First-principles data

r2SCAN run on Ga2Ni12CoSb(111) slab in I4/mmm, #139 finished: work function = 4.82 eV